Calculations on the gas-phase ligand exchange Ti(N(CH3)2)3Cp + AlH3 → TiH(N(CH3)2)2Cp + AlH2(N(CH3)2) with transition-state theory with Eckart tunneling on ωB97M-V//ωB97X-D3(BJ) (remark: not checked against measurements; in ωB97M-V at 300 °C it's limited by collisions, so only an upper bound; part of the path wasn't followed, so the barrier may be higher; overstated, as the saddle lies below the reactants) yield a log10 per-collision reaction probability (HPL, 100 °C) of 0.0, a log10 per-collision reaction probability (HPL, 200 °C) of 0.0, a log10 per-collision reaction probability (HPL, 300 °C) of 0.0 and a log10 per-collision reaction probability (HPL, 400 °C) of 0.0.
Calculations on the reaction O-H* + Ru(acac)3 → O-Ru(acac)2* + Hacac (Ru(acac)3 = tris(acetylacetonato)ruthenium) at a full inhibitor layer of (dimethylamino)trimethylsilane (bound by SiMe3(NMe2) + H* → SiC3H9* + C2H7N; 2.8 per nm²) on amorphous SiO2 with 4.1 OH per nm² (1.45 nm² cell, gas at 10 Pa) with transition-state theory on optB88-vdW//r2SCAN+rVV10 (remark: not checked against measurements; from a constrained structure, not a true saddle; one patch of a glass that a learned potential made; the slab has a lower form; with estimated vibrations) yield a log10 of the reaction probability per impingement at T = 250 °C of -34.9.
With transition-state theory with Eckart tunneling on ωB97M-V//ωB97X-D3(BJ), we obtain for the gas-phase abstraction Al(C2H5)3 + OH → Al(C2H4)(C2H5)2 + H2O (remark: in ωB97M-V at 300 °C it's limited by collisions, so only an upper bound; overstated, as the saddle lies below the reactants; the pair may be trapped as a complex) a log10 per-collision reaction probability (HPL, 100 °C) of 0.0, a log10 per-collision reaction probability (HPL, 200 °C) of 0.0, a log10 per-collision reaction probability (HPL, 300 °C) of 0.0 and a log10 per-collision reaction probability (HPL, 400 °C) of 0.0.
Calculations on the gas-phase protolysis Ru(C2H5)Cp(CO)2 + HCl → Ru(C2H5)Cl(CO)2 + CpH with transition-state theory with Eckart tunneling on ωB97M-V//ωB97X-D3(BJ) (ωB97X-V for some structures) (remark: this method missed its lab check on rates; part of the path wasn't followed, so the barrier may be higher; a lower saddle may exist) yield a log10 per-collision reaction probability (HPL, 100 °C) of -22.8, a log10 per-collision reaction probability (HPL, 200 °C) of -18.8, a log10 per-collision reaction probability (HPL, 300 °C) of -16.2 and a log10 per-collision reaction probability (HPL, 400 °C) of -14.3.
Calculations on the reaction O-H* + Hf(OiPr)4 → O-Hf(OiPr)3* + iPrOH (Hf(OiPr)4 = tetraisopropoxohafnium) on amorphous TiO₂ surface with an OH density of 4.1 nm⁻² (1.46 nm² cell, gas at 10 Pa) with transition-state theory on HSE06-D3(BJ)//r2SCAN+rVV10 (remark: r2SCAN+rVV10 missed its lab check on sticking probabilities; no saddle was found; one patch of a glass that a learned potential made; the path is probably at a poor site) yield a log10 of the reaction probability per impingement at T = 250 °C of 0.0.
Calculations on the reaction N-H* + Hf(NEtMe)4 → N-Hf(NEtMe)3* + HNEtMe (Hf(NEtMe)4 = tetrakis(ethylmethylamido)hafnium) at a full inhibitor layer of acetylacetone (enol) (bound by Hacac + NH2* → C5H7O2* + NH3; 3.4 per nm²), less one molecule per cell, on amorphous Si₃N₄ film surface with NH₂ and NH site densities of 4.3 and 4.3 nm⁻², respectively (1.16 nm² cell, gas at 10 Pa) with transition-state theory on HSE06-D3(BJ)//r2SCAN+rVV10 (remark: not checked against measurements; from a constrained structure, not a true saddle; its edge-sharing tetrahedra may be unusually reactive; one patch of a glass that a learned potential made; the slab has a lower form; with estimated vibrations) yield a log10 of the reaction probability per impingement at T = 250 °C of -26.6.
With transition-state theory on HSE06-D3(BJ)//r2SCAN+rVV10, we obtain for the reaction [C2H3O2]* + Mo(C6H6)2 → [C2H3O2]Mo(C6H6)* + C6H6 at a full inhibitor layer of acetic acid (bound by AcOH + OH* → C2H3O2* + H2O; 5.4 per nm²), less one molecule per cell, on amorphous Al₂O₃ surface with an OH density of 7.2 nm⁻² (1.11 nm² cell, gas at 10 Pa) (remark: not checked against measurements; a lower path may exist; a structure isn't fully relaxed; from a constrained structure, not a true saddle; one patch of a glass that a learned potential made; the constraint may raise the top; the reference layer relaxed to a lower form; the slab has a lower form; the true top may be higher; with estimated vibrations) a log10 of the reaction probability per impingement at T = 250 °C of -23.4.
With transition-state theory on r2SCAN+rVV10, we obtain for the reaction Mo(CO)6 → Mo(CO)5* + CO* at a full inhibitor layer of benzenethiol (bound by PhSH → C6H5* + S* + ½ H2; 2.0 per nm²), less one molecule per cell, on bare W(110) (1.48 nm² cell, gas at 10 Pa) (remark: not checked against measurements; an upper limit; with estimated vibrations) a log10 of the reaction probability per impingement at T = 250 °C of 0.0.
With transition-state theory with Eckart tunneling on ωB97M-V//ωB97X-D3(BJ), we obtain for the reaction of SiH₂Cl₂ with H₂O₂ to form SiH₂ClOOH and HCl in the gas phase (remark: this method missed its lab check on rates; part of the path wasn't followed, so the barrier may be higher) a log10 per-collision reaction probability (HPL, 100 °C) of -14.4, a log10 per-collision reaction probability (HPL, 200 °C) of -12.4, a log10 per-collision reaction probability (HPL, 300 °C) of -11.1 and a log10 per-collision reaction probability (HPL, 400 °C) of -10.1.
Calculations on the gas-phase protolysis Ir(MeCp)(chd) + CH3OH → Ir(CH3O)(chd) + MeCpH (MeCpH: 1-methylcyclopentadiene, chd: 1,3-cyclohexadiene) with transition-state theory with Eckart tunneling on ωB97M-V//ωB97X-D3(BJ) (remark: this method missed its lab check on rates) yield a log10 per-collision reaction probability (HPL, 100 °C) of -26.0, a log10 per-collision reaction probability (HPL, 200 °C) of -21.7, a log10 per-collision reaction probability (HPL, 300 °C) of -18.8 and a log10 per-collision reaction probability (HPL, 400 °C) of -16.8.
With transition-state theory with Eckart tunneling on ωB97M-V//ωB97X-D3(BJ), we obtain for the reaction of Al(CH₃)₂Cl with HI to form Al(CH₃)ClI and CH₄ in the gas phase (remark: this method missed its lab check on rates) a log10 per-collision reaction probability (HPL, 100 °C) of -7.0, a log10 per-collision reaction probability (HPL, 200 °C) of -6.3, a log10 per-collision reaction probability (HPL, 300 °C) of -5.9 and a log10 per-collision reaction probability (HPL, 400 °C) of -5.5.
With transition-state theory with Eckart tunneling on ωB97M-V//ωB97X-D3(BJ), we obtain for the gas-phase reaction Hf(CH3O)3Cp + Si(OH)(NH2)3 → Hf(OSi(NH2)3)(CH3O)2Cp + CH3OH (second reactant: a molecular model of a silanol on nitride; surface modeled: silicon nitride) (remark: not checked against measurements; overstated, as the saddle lies below the reactants) a log10 per-collision reaction probability (HPL, 100 °C) of -3.4, a log10 per-collision reaction probability (HPL, 200 °C) of -4.4, a log10 per-collision reaction probability (HPL, 300 °C) of -5.0 and a log10 per-collision reaction probability (HPL, 400 °C) of -5.4.
With transition-state theory with Eckart tunneling on ωB97M-V//ωB97X-D3(BJ), we obtain for the reaction of NbF₅ with SiHCl₃ to form Nb(SiCl₃)F₄ and HF in the gas phase (remark: not checked against measurements) a log10 per-collision reaction probability (HPL, 100 °C) of -29.7, a log10 per-collision reaction probability (HPL, 200 °C) of -24.6, a log10 per-collision reaction probability (HPL, 300 °C) of -21.2 and a log10 per-collision reaction probability (HPL, 400 °C) of -18.8.
Calculations on the reaction OH* + BuSH → SBu* + H2O (BuSH = butanethiol) on hydroxylated monoclinic ZrO₂(-111) facet bearing 4.5 bridging OH groups per square nanometer (1.33 nm² cell, gas at 10 Pa) with transition-state theory on r2SCAN+rVV10 (remark: this method missed its lab check on sticking probabilities; no saddle was found) yield a log10 of the reaction probability per impingement at T = 250 °C of -0.8.
With transition-state theory with Eckart tunneling on ωB97M-V//ωB97X-D3(BJ), we obtain for the ligand redistribution TiCl₄(g) + Al(C₂H₅)₃(g) → Ti(C₂H₅)Cl₃(g) + Al(C₂H₅)₂Cl(g) (remark: not checked against measurements; overstated, as the saddle lies below the reactants) a log10 per-collision reaction probability (HPL, 100 °C) of -3.7, a log10 per-collision reaction probability (HPL, 200 °C) of -4.2, a log10 per-collision reaction probability (HPL, 300 °C) of -4.5 and a log10 per-collision reaction probability (HPL, 400 °C) of -4.7.
Calculations on the gas-phase addition MoO2Cl2 + BH3 → MoH(O)(BH2O)Cl2 with transition-state theory with Eckart tunneling on ωB97M-V//ωB97X-D3(BJ) (remark: not checked against measurements; in ωB97M-V at 300 °C it's limited by collisions, so only an upper bound; overstated, as the saddle lies below the reactants; may be far slower at low pressure) yield a log10 per-collision reaction probability (HPL, 100 °C) of 0.0, a log10 per-collision reaction probability (HPL, 200 °C) of 0.0, a log10 per-collision reaction probability (HPL, 300 °C) of -0.1 and a log10 per-collision reaction probability (HPL, 400 °C) of -0.3.
Calculations on the gas-phase reaction Si(CH3)3(N(CH3)2) + Si(NH2)4 → Si(CH3)3(NH2) + Si(NH2)3(N(CH3)2) (second reactant: a molecular model of an amino group; surface modeled: silicon nitride) with transition-state theory with Eckart tunneling on ωB97M-V//ωB97X-D3(BJ) (remark: not checked against measurements) yield a log10 per-collision reaction probability (HPL, 100 °C) of -23.3, a log10 per-collision reaction probability (HPL, 200 °C) of -20.1, a log10 per-collision reaction probability (HPL, 300 °C) of -18.0 and a log10 per-collision reaction probability (HPL, 400 °C) of -16.5.
Calculations on the reaction C2H5O* + H2O → EtOH + OH* at a full inhibitor layer of ethanol (bound by EtOH → C2H5O* + ½ H2; 6.7 per nm²) on clean (100) surface of TiN (1.78 nm² cell, gas at 10 Pa) with transition-state theory on r2SCAN+rVV10 (remark: this method missed its lab check on layers' densities and losses; the reference surface relaxed to a lower form) yield a log10 of the reaction probability per impingement at T = 250 °C of -3.6.
Calculations on the gas-phase protolysis NiCp2 + CH3OH → Ni(CH3O)Cp + CpH with transition-state theory with Eckart tunneling on ωB97M-V//ωB97X-D3(BJ) (remark: this method missed its lab check on rates) yield a log10 per-collision reaction probability (HPL, 100 °C) of -17.8, a log10 per-collision reaction probability (HPL, 200 °C) of -14.9, a log10 per-collision reaction probability (HPL, 300 °C) of -13.1 and a log10 per-collision reaction probability (HPL, 400 °C) of -11.8.
Calculations on the gas-phase reaction CoCp(CO) + cyclo[NHSiH2NHSiH2] → CoH(cyclo[NSiH2NHSiH2])Cp(CO) (second reactant: a molecular model of a silazane ring of two Si; surface modeled: silicon nitride) with transition-state theory with Eckart tunneling on ωB97M-V//ωB97X-D3(BJ) (remark: not checked against measurements; a structure keeps a stray imaginary mode; needs a change of spin, so may be far slower) yield a log10 per-collision reaction probability (singlet PES, HPL, 100 °C) of -17.9, a log10 per-collision reaction probability (singlet PES, HPL, 200 °C) of -15.6, a log10 per-collision reaction probability (singlet PES, HPL, 300 °C) of -14.0 and a log10 per-collision reaction probability (singlet PES, HPL, 400 °C) of -12.9.
Calculations on the reaction of Rh(CH₂CHCH₂)(CO)₂ with SiH₄ to form Rh(SiH₃)(CO)₂ and CH₃CHCH₂ in the gas phase with transition-state theory with Eckart tunneling on ωB97M-V//ωB97X-D3(BJ) (remark: not checked against measurements) yield a log10 per-collision reaction probability (HPL, 100 °C) of -11.1, a log10 per-collision reaction probability (HPL, 200 °C) of -9.6, a log10 per-collision reaction probability (HPL, 300 °C) of -8.6 and a log10 per-collision reaction probability (HPL, 400 °C) of -7.9.
With transition-state theory with Eckart tunneling on ωB97M-V//ωB97X-D3(BJ), we obtain for the gas-phase addition MoOF4 + BCl3 → Mo(BCl2O)ClF4 (remark: not checked against measurements; may be far slower at low pressure) a log10 per-collision reaction probability (HPL, 100 °C) of -14.5, a log10 per-collision reaction probability (HPL, 200 °C) of -12.6, a log10 per-collision reaction probability (HPL, 300 °C) of -11.3 and a log10 per-collision reaction probability (HPL, 400 °C) of -10.4.
With transition-state theory on optB88-vdW//r2SCAN+rVV10, we obtain for the reaction C4H9S* + H2O → BuSH + OH* at a full inhibitor layer of butanethiol (bound by BuSH → C4H9S* + ½ H2; 6.1 per nm²) on bare Co(0001) (1.47 nm² cell, gas at 10 Pa) (remark: r2SCAN+rVV10 missed its lab check on layers' densities and losses; a higher saddle may lie on the way) a log10 of the reaction probability per impingement at T = 250 °C of -19.4.
With transition-state theory with Eckart tunneling on ωB97M-V//ωB97X-D3(BJ), we obtain for the gas-phase ligand exchange Pt(CH3)3Cp + BH3 → PtH(CH3)2Cp + BH2CH3 (remark: not checked against measurements) a log10 per-collision reaction probability (HPL, 100 °C) of -14.7, a log10 per-collision reaction probability (HPL, 200 °C) of -12.7, a log10 per-collision reaction probability (HPL, 300 °C) of -11.4 and a log10 per-collision reaction probability (HPL, 400 °C) of -10.5.